Computed values

crystal; space group; case; functional; remark; surface formation energy [J m-2]; lab value
RuIrNiSi6; Imm2; (100) surface, 7.8 Å film; DFT-PBEsol; -; 1.52; -
(100) AlInN2 surface; Pmn2_1; 6.6 Å film; DFT-PBEsol; -; 1.63; -
(100) LiNO2 surface; Imm2; 9.9 Å film; SevenNet-l3i5 (machine-learned potential); -; 0.04; -
(110) B31 NiSi surface; -; 7.0 Å film; vdW-DF2; doubtful: it includes the strain energy of another functional's geometry; 1.68; -
(001) MgO surface; Fm-3m; 12.6 Å film; DFT-PBE; doubtful: it includes the strain energy of another functional's geometry; 0.83; surface energy 1.2 J/m² ((001) face, extrapolated to 0 K)
CdSiN2; R3m; (11-20) surface, 7.8 Å film; DFT-PBE; doubtful: it includes the strain energy of another functional's geometry; 0.21; -
(100) WTaN2 surface; Pmn2_1; 4.6 Å film; WC; doubtful: it includes the strain energy of another functional's geometry; 1.78; -
(110) NiVSi surface; F-43m; 9.6 Å film; DFT-PBEsol; -; 2.18; -